| compound | space group | theory | result |
|---|---|---|---|
| Li6CdI8 | Fm-3m | r2SCAN + spin-orbit coupling | valence-band spin splitting 0.00 meV; spin-splitting coefficient α_VB 0.00 eV Å; energy separation of the spin-split conduction bands 0.00 meV; k-linear conduction-band spin-splitting coefficient 0.00 eV Å |
| RbNaAgBi | P2_1/m | r2SCAN + spin-orbit coupling | valence-band spin splitting 0.00 meV; spin-splitting coefficient α_VB 0.00 eV Å; energy separation of the spin-split conduction bands 0.00 meV; k-linear conduction-band spin-splitting coefficient 0.00 eV Å |
| CaCTeO5 | Pbca | r2SCAN + spin-orbit coupling | valence-band spin splitting 0.00 meV; spin-splitting coefficient α_VB 0.00 eV Å; energy separation of the spin-split conduction bands 0.00 meV; k-linear conduction-band spin-splitting coefficient 0.00 eV Å |
| NH4Cl·NH3 | Pca2_1 | r2SCAN + spin-orbit coupling | valence-band spin splitting 15 meV; energy separation of the spin-split conduction bands 0.00 meV |
| KIn5Br6 | C2/m | r2SCAN + spin-orbit coupling | valence-band spin splitting 0.00 meV; spin-splitting coefficient α_VB 0.00 eV Å; energy separation of the spin-split conduction bands 0.00 meV; k-linear conduction-band spin-splitting coefficient 0.00 eV Å |
| Ag2TeSeS2 | Cc | r2SCAN + spin-orbit coupling | valence-band spin splitting 16 meV; spin-splitting coefficient α_VB 0.13 eV Å; energy separation of the spin-split conduction bands 41 meV; k-linear conduction-band spin-splitting coefficient 0.27 eV Å |
| LaGaTiO5 | C2/c | r2SCAN + spin-orbit coupling | valence-band spin splitting 0.00 meV; spin-splitting coefficient α_VB 0.00 eV Å; energy separation of the spin-split conduction bands 0.00 meV; k-linear conduction-band spin-splitting coefficient 0.00 eV Å |
| K2Zn(SO4)2 | P2_1/c | r2SCAN + spin-orbit coupling | valence-band spin splitting 0.00 meV; spin-splitting coefficient α_VB 0.00 eV Å; energy separation of the spin-split conduction bands 0.00 meV; k-linear conduction-band spin-splitting coefficient 0.00 eV Å |
| KTcCl3 | C2/c | r2SCAN + spin-orbit coupling | valence-band spin splitting 0.00 meV; spin-splitting coefficient α_VB 0.00 eV Å; energy separation of the spin-split conduction bands 0.00 meV; k-linear conduction-band spin-splitting coefficient 0.00 eV Å |
| K2ZrSi2O7 | P21/c | r2SCAN + spin-orbit coupling | valence-band spin splitting 0.00 meV; spin-splitting coefficient α_VB 0.00 eV Å; energy separation of the spin-split conduction bands 0.00 meV; k-linear conduction-band spin-splitting coefficient 0.00 eV Å |
| CaBeF4 | I4_1/a | r2SCAN + spin-orbit coupling | valence-band spin splitting 0.00 meV; spin-splitting coefficient α_VB 0.00 eV Å; energy separation of the spin-split conduction bands 0.00 meV; k-linear conduction-band spin-splitting coefficient 0.00 eV Å |
| Li4Ba3P4 | Immm | r2SCAN + spin-orbit coupling | valence-band spin splitting 0.00 meV; spin-splitting coefficient α_VB 0.00 eV Å; energy separation of the spin-split conduction bands 0.00 meV; k-linear conduction-band spin-splitting coefficient 0.00 eV Å |
| CsSrH2F | P4/mmm | r2SCAN + spin-orbit coupling | valence-band spin splitting 0.00 meV; spin-splitting coefficient α_VB 0.00 eV Å; energy separation of the spin-split conduction bands 0.00 meV; k-linear conduction-band spin-splitting coefficient 0.00 eV Å |
| C21H13N3O2 | P-1 | r2SCAN + spin-orbit coupling | valence-band spin splitting 0.00 meV; spin-splitting coefficient α_VB 0.00 eV Å; energy separation of the spin-split conduction bands 0.00 meV; k-linear conduction-band spin-splitting coefficient 0.00 eV Å |
| Na10CaSn12 | I-43m | r2SCAN + spin-orbit coupling | valence-band spin splitting 5 meV; spin-splitting coefficient α_VB 0.17 eV Å; energy separation of the spin-split conduction bands 0.00 meV |
| Ba2TeSe2 | I4/mmm | r2SCAN + spin-orbit coupling | valence-band spin splitting 0.00 meV; spin-splitting coefficient α_VB 0.00 eV Å; energy separation of the spin-split conduction bands 0.00 meV; k-linear conduction-band spin-splitting coefficient 0.00 eV Å |
| Al5Sb3Se3 | Pmm2 | r2SCAN + spin-orbit coupling | valence-band spin splitting 8 meV; spin-splitting coefficient α_VB 0.48 eV Å; energy separation of the spin-split conduction bands 0.00 meV |
| Ba2PdH4 | Pnma | r2SCAN + spin-orbit coupling | valence-band spin splitting 0.00 meV; spin-splitting coefficient α_VB 0.00 eV Å; energy separation of the spin-split conduction bands 0.00 meV; k-linear conduction-band spin-splitting coefficient 0.00 eV Å |
| RbAgGa2Br8 | P-3 | r2SCAN + spin-orbit coupling | valence-band spin splitting 0.00 meV; spin-splitting coefficient α_VB 0.00 eV Å; energy separation of the spin-split conduction bands 0.00 meV; k-linear conduction-band spin-splitting coefficient 0.00 eV Å |
| NbVCo2Sn2 | Pm | r2SCAN + spin-orbit coupling | valence-band spin splitting 0.00 meV; spin-splitting coefficient α_VB 0.05 eV Å; energy separation of the spin-split conduction bands 0.00 meV |
| C22H14BrN3 | Cc | r2SCAN + spin-orbit coupling | valence-band spin splitting 0.00 meV; energy separation of the spin-split conduction bands 0.00 meV |
| CdGaPS | R3m | r2SCAN + spin-orbit coupling | valence-band spin splitting 0.00 meV; energy separation of the spin-split conduction bands 0.00 meV |
| Pb(NH3)2Cl2 | C2/m | r2SCAN + spin-orbit coupling | valence-band spin splitting 0.00 meV; spin-splitting coefficient α_VB 0.00 eV Å; energy separation of the spin-split conduction bands 0.00 meV; k-linear conduction-band spin-splitting coefficient 0.00 eV Å |
| Mg2CdCl6 | C2/m | r2SCAN + spin-orbit coupling | valence-band spin splitting 0.00 meV; spin-splitting coefficient α_VB 0.00 eV Å; energy separation of the spin-split conduction bands 0.00 meV; k-linear conduction-band spin-splitting coefficient 0.00 eV Å |